First-principles data

We ran DFT (PBE) on a (100)-oriented ordered PdGe₀.₅Si₀.₅ surface (space group Pmn2₁, no. 31) (thickness t = 5.2 Å) (remark: doubtful: it includes the strain energy of another functional's geometry) and found that its surface energy per unit area is 1.14 J m⁻².
When the (110) surface of HfTiSi4 (space group F222) (8.5 Å film) is calculated with DFT (PBE), the surface energy per unit area is 2.10 J m⁻².
We ran r2SCAN meta-GGA on a (112̄0)-oriented Al5 N2 P3 surface (space group R3m, no. 160) (thickness t = 3.6 Å) (remark: doubtful: it includes the strain energy of another functional's geometry) and found that its surface energy per unit area is 0.39 J m⁻².
We ran DFT-LDA on a (110)-oriented Pt1 Sb1 Y1 surface (space group F4̄3m, no. 216) (thickness t = 13.8 Å) (remark: doubtful: it includes the strain energy of another functional's geometry) and found that its surface energy per unit area is 1.41 J m⁻².
We ran MACE-MPA-0 (machine-learned potential) on the (100) surface of GaScO3 (space group C2/m) (19.0 Å film) and found that its surface energy per unit area is 0.54 J m⁻².
We ran DFT-LDA on a (110)-oriented Ag1 Al2 Co1 surface (space group P4/mmm, no. 123) (thickness t = 6.1 Å) (remark: doubtful: it includes the strain energy of another functional's geometry) and found that its surface energy per unit area is 1.89 J m⁻².
When a (001)-oriented rocksalt NiH surface (thickness t = 9.2 Å) is calculated with DFT-LDA (remark: doubtful: it includes the strain energy of another functional's geometry), the surface energy per unit area is 1.76 J m⁻².
When the (0001) surface of trigonal Te (space group P3121) (8.0 Å film) is calculated with DFT (PBE), the surface energy per unit area is 0.53 J m⁻².
We ran DFT (PBEsol) on the (100) surface of Pt2GeSi (space group Pmma) (7.4 Å film) and found that its surface energy per unit area is 0.86 J m⁻².
When a (100)-oriented monoclinic CoGe surface (space group C2/m, no. 12) (thickness t = 17.4 Å) is calculated with DFT (PBE), the surface energy per unit area is 1.68 J m⁻².
When a (110)-oriented rutile GeO₂ surface (space group P4₂/mnm, no. 136) (thickness t = 6.3 Å) is calculated with DFT (PBE), the surface energy per unit area is 0.60 J m⁻².
We ran DFT (PBEsol) on a (110)-oriented Ga1 In1 Pt1 surface (space group F4̄3m, no. 216) (thickness t = 4.4 Å) and found that its surface energy per unit area is 0.97 J m⁻².
When the (100) surface of GeSiN2O (space group P21) (19.2 Å film) is calculated with MACE-MPA-0 (machine-learned potential), the surface energy per unit area is 1.59 J m⁻².
We ran rSCAN on the (11-20) surface of NaYS2 (space group R-3m) (5.9 Å film) (remark: doubtful: it includes the strain energy of another functional's geometry) and found that its surface energy per unit area is 1.03 J m⁻².
We ran PET-OMat-S (machine-learned potential) on a (112̄0)-oriented ordered HgS₀.₅Se₀.₅ surface (space group P3m1, no. 156) (thickness t = 6.5 Å) and found that its surface energy per unit area is 0.12 J m⁻².
When the (001) surface of PtSn4 (space group Ccce) (9.6 Å film) is calculated with DFT (PBEsol), the surface energy per unit area is 0.80 J m⁻².